{"compound": "gaseous Si(O)MeCl⁻", "system": "doublet, anion of: chloro(methyl)oxosilicon", "method": "ωB97X-D3(BJ)", "CH3 spin population (Hirshfeld)": 0.13, "Hirshfeld spin population on the Cl atom": 0.09}
{"compound": "gaseous Si(O)MeF⁺", "system": "doublet, cation of: fluoro(methyl)oxosilicon", "method": "ωB97X-D3(BJ)", "CH3 spin population (Hirshfeld)": 0.02, "Hirshfeld spin population on the F atom": 0.01}